Calculated properties

double perovskite NaLa2TaO6, strained +2.25% in shear between [010] and [100] by r2SCAN+SOC -> calculated bandgap energy 4.52 eV
Al3 As1 Ga1 Sb3 (R3m) by B3PW91 -> calculated bandgap energy 1.26 eV